{"formula": "Ir(cod)Cp/purge/NH3/purge cycle for thermal ALD of Ir on Ir(100)", "case": "doses: 10 Pa for 2 s then 100 Pa for 10 s, with 5 s purges, cod: 1,5-cyclooctadiene", "xc": "a mean-field microkinetic model on optB88-vdW//rev-vdW-DF2 (worse than guessing on published processes)", "remark": "this model missed its lab check; the model has no sink for the precursor's carbon, so any that stays limits growth; self-limited growth", "net number of Ir atoms deposited per unit area per cycle at 400 °C [atoms/nm²]": 0.92}
{"formula": "thermal ALD of IrSi on Si-terminated IrSi(011) (b < a < c setting) using IrH(PF3)4 followed by SiH2I2", "case": "doses: 10 Pa for 2 s then 100 Pa for 10 s, with 5 s purges", "xc": "a mean-field microkinetic model on optB88-vdW//rev-vdW-DF2 (worse than guessing on published processes)", "remark": "this model missed its lab check; growth from the precursor alone may be false; some by-products' volatility is assumed; saturation is unsure, as dense layers rebuild the surface; no growth of IrSi, with solid SiP favoured; that may be false, as this functional puts deposition too far uphill", "net number of Ir atoms deposited per unit area per cycle at 400 °C [atoms/nm²]": 0.00, "net number of Si atoms deposited per unit area per cycle at 400 °C [atoms/nm²]": 0.0080}